First-principles data

OSc3Y in P2_1/c, no. 14 | r²SCAN | C11: 117 GPa | C12: 36.5 GPa | C13: 44.0 GPa | C22: 133 GPa | C23: 38.1 GPa | C33: 125 GPa
CeMo2O9Sb in C2/c, no. 15 | r²SCAN+U | C46: 0.9 GPa
Ag2CdS3SiTe in Cm, no. 8 | r²SCAN | C44: 22.6 GPa | C55: 17.5 GPa | C66: 10.1 GPa | C15: 0.3 GPa | C25: 0.5 GPa | C35: 2.1 GPa
Ge3Ru4Sc in I4/mmm, no. 139 | r²SCAN | C11: 341 GPa | C12: 191 GPa | C13: 128 GPa | C33: 379 GPa | C44: 68.6 GPa | C66: 137 GPa
MoV2W3 in C2/m, no. 12 | r²SCAN | C44: 95.4 GPa | C55: 95.3 GPa | C66: 86.7 GPa | C15: -21.7 GPa | C25: -1.4 GPa | C35: 22.3 GPa
Ti3TaSn2 in P-3m1 | r²SCAN | C11: 212 GPa | C12: 102 GPa | C13: 71.3 GPa | C33: 236 GPa | C44: 53.2 GPa | C14: 15.3 GPa
Y2CrPt4Ge3 in P-4m2 | r²SCAN | C11: 183 GPa | C12: 92.6 GPa | C13: 137 GPa | C33: 199 GPa | C44: 41.4 GPa | C66: 4.0 GPa
S2Ti in P6_3mc, no. 186 | r²SCAN+rVV10 | C11: 153 GPa | C12: 32.2 GPa | C13: 9.5 GPa | C33: 39.0 GPa | C44: 7.7 GPa
NSc3Si in P4/mbm, no. 127 | r²SCAN | C11: 232 GPa | C12: 69.1 GPa | C13: 74.3 GPa | C33: 212 GPa | C44: 75.5 GPa | C66: 83.8 GPa
Ta2VW3 in P4/mmm, no. 123 | r²SCAN | C11: 369 GPa | C12: 196 GPa | C13: 200 GPa | C33: 373 GPa | C44: 49.9 GPa | C66: 57.5 GPa
Ga3LaO7Sr in Cmm2, no. 35 | r²SCAN | C11: 208 GPa | C12: 70.3 GPa | C13: 73.4 GPa | C22: 178 GPa | C23: 62.0 GPa | C33: 176 GPa
La4Al2O9 in P21/c | r²SCAN | C46: 1.0 GPa
Co5Ga4Ta in P4/mmm, no. 123 | r²SCAN | C11: 256 GPa | C12: 116 GPa | C13: 140 GPa | C33: 277 GPa | C44: 122 GPa | C66: 109 GPa
B16Co5 in Pmma, no. 51 | r²SCAN | C44: 228 GPa | C55: 154 GPa | C66: 198 GPa
C20H20N4O18Tb2 in P-1, no. 2 | r²SCAN+rVV10 | C11: 52.2 GPa | C12: 21.4 GPa | C13: 22.7 GPa | C22: 58.6 GPa | C23: 7.9 GPa | C33: 75.0 GPa
GaIn3IrSr in Pmma, no. 51 | r²SCAN | C44: 55.4 GPa | C55: 39.3 GPa | C66: 51.8 GPa
AgNiF4 in P21/c | r²SCAN+U | C44: 33.0 GPa | C55: 31.0 GPa | C66: 67.6 GPa | C15: 18.5 GPa | C25: -1.7 GPa | C35: 22.2 GPa
Ag2O7S2 in P-1, no. 2 | r²SCAN | C45: 1.0 GPa | C46: -0.7 GPa | C56: 4.8 GPa
C6H11ClNO2Rh in P-1, no. 2 | r²SCAN+rVV10 | C44: 3.1 GPa | C55: 1.4 GPa | C66: 7.8 GPa | C14: -0.4 GPa | C15: -0.6 GPa | C16: 2.1 GPa
AuGe2Se2 in C2/m, no. 12 | r²SCAN+rVV10 (remark: elastically unstable) | C44: -9.6 GPa | C55: 15.5 GPa | C66: 4.8 GPa | C15: -1.6 GPa | C25: 3.4 GPa | C35: -4.5 GPa
NiO7P2Zn in P2_1/c, no. 14 | r²SCAN+U | C11: 254 GPa | C12: 106 GPa | C13: 82.9 GPa | C22: 217 GPa | C23: 79.9 GPa | C33: 190 GPa
Y2GeTe4 in C2/m | r²SCAN+rVV10 | C44: 24.3 GPa | C55: 22.7 GPa | C66: 21.3 GPa | C15: -8.0 GPa | C25: 0.8 GPa | C35: 2.9 GPa
O4Pd2Sr in I4_1/a, no. 88 | r²SCAN | C11: 134 GPa | C12: 76.9 GPa | C13: 80.9 GPa | C33: 274 GPa | C44: 45.6 GPa | C66: 38.7 GPa
Ga2Pt3Sc in P6_3/mmc, no. 194 | r²SCAN | C11: 289 GPa | C12: 157 GPa | C13: 112 GPa | C33: 231 GPa | C44: 60.0 GPa